compound; space group; system; theory; remark; result; experiment
Na4Br3Cl; No. 221; pressure: 1 GPa; BLYP; -; reciprocal of the direction-averaged inverse hole effective mass 1.121 m_0; -
KYHf2O6; No. 38; -; DFT (PBEsol); -; reciprocal of the direction-averaged inverse hole effective mass 1.568 m_0; -
Al3PAs2; No. 156; -; DFT-LDA; -; reciprocal of the direction-averaged inverse hole effective mass 0.261 m_0; -
Y2NClI2; No. 115; -; DFT (PBEsol); -; reciprocal of the direction-averaged inverse hole effective mass 0.412 m_0; -
MgHfO3; No. 140; -; AM05; doubtful; reciprocal of the direction-averaged inverse hole effective mass 0.761 m_0; -
KLiNb2O6; No. 160; R3m atomic arrangement with 70% mixed pairs; RPBE; -; reciprocal of the direction-averaged inverse hole effective mass 2.235 m_0; -
4H-Si; No. 194; +3% equibiaxial strain in (11-20); DFT (PBEsol); doubtful: the gap is so narrow that the bands may be inverted; reciprocal of the direction-averaged inverse hole effective mass 0.260 m_0; unstrained Si (diamond, Fd-3m): hole mass = 0.52 m_e (300 K)
Al2InGaO6; P-3m1; +2.25% uniaxial strain along [0001], other dimensions held; DFT-LDA; doubtful; "reciprocal of the direction-averaged inverse hole effective mass 1.520 m_0; strain energy 5.248 meV/atom"; -
SnZrSe4; No. 82; ε_biax = +3% in the (001) plane, all other strains zero; GLLB-SC; -; reciprocal of the direction-averaged inverse hole effective mass 1.117 m_0; -
Ta2O5; No. 59; -1.5% equibiaxial strain in (100); DFT (PBE); -; "reciprocal of the direction-averaged inverse hole effective mass 2.165 m_0; strain energy 8.005 meV/atom; mean in-plane normal stress in the tension-positive convention -6.402 GPa"; -
B3Sb2As; Imm2; +1.5% biaxial strain in the (001) plane, other dimensions held; DFT-LDA; -; "reciprocal of the direction-averaged inverse hole effective mass 0.226 m_0; strain energy 6.287 meV/atom; mean in-plane normal stress in the tension-positive convention 4.071 GPa"; -
Li4SiO4; No. 63; -; vdW-DF-cx; -; reciprocal of the direction-averaged inverse hole effective mass 2.622 m_0; -
O3-NaCoO2; No. 166; -; TASK; doubtful: the result may have an error that comes from the set-up or the analysis; reciprocal of the direction-averaged inverse hole effective mass 4.525 m_0; -
Sc2Se3; No. 62; -2% equibiaxial strain in (100); revTPSS; doubtful: the gap is so narrow that the bands may be inverted; reciprocal of the direction-averaged inverse hole effective mass 0.635 m_0; -
PbHg4S5; No. 44; ε_biax = +2% in the (100) plane, all other strains zero; PBE+D3; -; reciprocal of the direction-averaged inverse hole effective mass 1.617 m_0; -
monoclinic AlNbO4; No. 12; uniaxial ε_[001] = +1%, ε⊥ = 0; DFT (PBE); doubtful; reciprocal of the direction-averaged inverse hole effective mass 2.946 m_0; -
B1 KF; -; uniaxial ε_[001] = +2%, ε⊥ = 0; PBE+D3(BJ); doubtful; reciprocal of the direction-averaged inverse hole effective mass 2.828 m_0; -
SrMgTi2O6; P4mm; -; DFT (PBEsol); doubtful; reciprocal of the direction-averaged inverse hole effective mass 1.583 m_0; -
LuYAl2O6; Imm2; -; r2SCAN+D3(BJ); doubtful; reciprocal of the direction-averaged inverse hole effective mass 1.072 m_0; -
GeSi5N8; No. 82; +4.5% equibiaxial strain in (100); DFT-LDA; doubtful; reciprocal of the direction-averaged inverse hole effective mass 1.354 m_0; -
Mg2SnSiO6; No. 146; -; PBE+U; doubtful; reciprocal of the direction-averaged inverse hole effective mass 2.127 m_0; -
Cs2NaLaCl6; No. 123; pressure: 8 GPa; DFT (PBEsol); doubtful; reciprocal of the direction-averaged inverse hole effective mass 3.342 m_0; -
SnSi7C8; P3m1; -2.4% biaxial strain in the (0001) plane; r2SCAN meta-GGA; -; "reciprocal of the direction-averaged inverse hole effective mass 0.600 m_0; strain energy 23.44 meV/atom; mean in-plane normal stress in the tension-positive convention -14.91 GPa"; -
Ga2Al2GeO8; No. 12; +1% strain applied along the [010] axis; r2SCAN+rVV10; -; reciprocal of the direction-averaged inverse hole effective mass 2.906 m_0; -
CdAl2O4; No. 227; keeping the ZnAl2O4 lattice; r2SCAN+D3(BJ); doubtful; reciprocal of the direction-averaged inverse hole effective mass 0.791 m_0; -
MoAsF; No. 160; +2.25% strain applied along the [1-100] axis; PBE+D3(BJ); doubtful; reciprocal of the direction-averaged inverse hole effective mass 1.671 m_0; -
GeBiSb3Te7; No. 156; -; r2SCAN meta-GGA; -; reciprocal of the direction-averaged inverse hole effective mass 0.090 m_0; -
Ga4AlN5; No. 12; -; DFT (PBE); doubtful; reciprocal of the direction-averaged inverse hole effective mass 0.690 m_0; -
SnSi6Ge7; No. 146; -; rVV10; -; reciprocal of the direction-averaged inverse hole effective mass 0.119 m_0; -
Mg2ZnO3; No. 12; -2% equibiaxial strain in (010); DFT (PBE); -; "reciprocal of the direction-averaged inverse hole effective mass 1.348 m_0; strain energy 8.811 meV/atom; mean in-plane normal stress in the tension-positive convention -7.126 GPa"; -
WTe2; -; sheet, -3% uniaxial strain along a shortest lattice vector; SCAN; doubtful; reciprocal of the direction-averaged inverse hole effective mass 0.398 m_0; -
RbSO2F; No. 11; -1% equibiaxial strain in (001); DFT (PBEsol); doubtful; reciprocal of the direction-averaged inverse hole effective mass 3.735 m_0; -